r2SCAN+rVV10 predicts that cubic AlAs(110)/trigonal BaZnO2(01-12) has a work of separation of 1.97 J/m2, a minimum atom–atom distance between film and substrate of 1.75 angstrom and an interfacial dipole energy of 1.38 eV. r2SCAN+rVV10 predicts that fcc Pd(110)/tetragonal Nb3Si2(110) has a work of separation of 5.31 J/m2, a minimum atom–atom distance between film and substrate of 2.26 angstrom and a V_CPD of 0.26 eV. r2SCAN+rVV10 gives tetragonal MoO2(101)/ferroelectric orthorhombic HfO2(210) (remark: this method failed a lab check: work of separation) a work of separation of 2.07 J/m2. r2SCAN+rVV10 predicts that hexagonal VB2(10-11)/413 MAX phase AlTi4N3(0001) has a work of separation of 4.85 J/m2, a minimum atom–atom distance between film and substrate of 2.14 angstrom and a V_CPD of -0.16 eV. r2SCAN+rVV10 predicts that a bilayer of Ti5P2Te4 (remark: this method failed a lab check: work of separation) has a work of separation of 0.377 J/m2. r2SCAN+rVV10 gives ε-TaN-type TaN(10−11) covered by CoAl(110) a work of separation of 3.12 J/m2, an interfacial work of adhesion (bounded above by 2γ of the metal) of 3.12 J/m2, a wetting angle θ of 80 deg and a separation between the metal and substrate slabs of 1.55 angstrom. r2SCAN+rVV10 gives cubic LaZn(111)/tetragonal WSi2(110) a work of separation of 2.84 J/m2, a minimum atom–atom distance between film and substrate of 2.44 angstrom and a V_CPD of -1.06 eV. r2SCAN+rVV10 predicts that monoclinic ZrTe3(001)/tetragonal Cu2CdSnS4(001) (remark: this method failed a lab check: work of separation) has a work of separation of 0.39 J/m2.